Calculated properties

orthorhombic YIrIn$_{4}$ in Pmma, no. 51 by r²SCAN => number of electrons in occupied 4d states per Y atom 2.0, E$_{F}$-referenced center of mass of the occupied Y 4d partial DOS -2.78 eV, number of electrons in occupied 5d states per Ir atom 8.1, E$_{F}$-referenced center of mass of the occupied Ir 5d partial DOS -3.31 eV, number of electrons in occupied 5s states per In atom 1.0, E$_{F}$-referenced center of mass of the occupied In 5s partial DOS -6.58 eV
monoclinic Ca$_{2}$ScZrSb$_{4}$ in P2/m, no. 10 by r²SCAN+rVV10 => number of electrons in occupied 3d states per Sc atom 1.8, E$_{F}$-referenced center of mass of the occupied Sc 3d partial DOS -1.52 eV, number of electrons in occupied 4d states per Zr atom 2.8, E$_{F}$-referenced center of mass of the occupied Zr 4d partial DOS -2.06 eV, number of electrons in occupied 5s states per Sb atom 1.7, E$_{F}$-referenced center of mass of the occupied Sb 5s partial DOS -8.67 eV